Within vdW-DF3-opt2, a neutral vacant As site (Vac_{As}) (site 4 of 5) in Al5GaPAs5 in Pmm2, #25 (24-atom cell, μi = μi(pure element)) (remark: doubtful: it includes the strain energy of another functional's geometry) is found to have a formation energy of 3.55 eV.